DFT results

AlBiC2Zr4 in P-6m2 by r2SCAN -> interband ε2 at 3 eV 12, interband ε2 at 5 eV 11
Ni2PdRh in Pmmm by r2SCAN -> net magnetization 0.77 Bohr magnetons per atom
BaCl6Os in R-3m by r2SCAN+rVV10 -> conduction-band effective mass parallel to the ab plane 7.9 mₑ, electron mass parallel to the c-axis 6.5 mₑ
Al2RaSe4 in I422 by r2SCAN+rVV10 -> CBM effective mass 0.31 mₑ
Br6NaNpRb in P-31c by r2SCAN+rVV10 -> Np-projected spin moment magnitude from a calculation with spin-orbit coupling 2.82 Bohr magnetons, net spin magnetisation including spin-orbit coupling 2.88 μB per formula unit
AuPt8Y3 in R3m by r2SCAN -> average volume of yttrium atoms by Bader partitioning 14.3 Å^3, average volume of platinum atoms by Bader partitioning 19.4 Å^3, average volume of gold atoms by Bader partitioning 21.1 Å^3
CdLaNpO6 in P-31c, 237Np Mössbauer effect by r2SCAN -> δ(Np) relative to NpAl2 -83 mm/s, electric quadrupole interaction parameter eQV_zz for neptunium -2.32 mm/s, Np-site Vzz -1.19 ×10²¹ V/m², (Vxx − Vyy)/Vzz at the Np site 0.00
Ag4Ca3Sr2 in P21/c by r2SCAN -> formation energy from the elements -0.28 eV per atom
Li10O9Zn4 in P42/nmc by r2SCAN -> B0 106 GPa
Ca3Ga3Pt2 in Cmcm by r2SCAN -> ρ × λ (worst axis) 70.8 ×10⁻¹⁶ Ω m²
FeCoB2 in P21/m by r2SCAN (remark: metallic, and in good metals electrons carry most of the heat) -> B/G 1.72, compressional wave velocity 8.16 km/s, transverse sound velocity 4.67 km/s, average elastic wave velocity vm 5.19 km/s, Debye temperature (ΘD) 778 K, κL,min 2.5 W m⁻¹ K⁻¹
Au5SbSi in P4/mmm by r2SCAN -> N(EF) 0.24 per eV per atom